## crystal of ZnTe grown at anion share 0.3 and a temperature of 450 °C, with arsenic doping of 10^17.5 per cm³
VASP (PBEsol with hybrid band edges) results
log₁₀ of the free-hole density nh in cm⁻³: 17.41
base-10 logarithm of the compensating charge per cubic centimeter: 13.5
supersaturation in energy terms: -0.0837 eV

## SnHI(CH3)2
VASP (PBE-MBD) results
lattice energy of the crystal (UL): 70.2 kJ mol⁻¹
volume occupied by one mole: 91.0 cm³/mol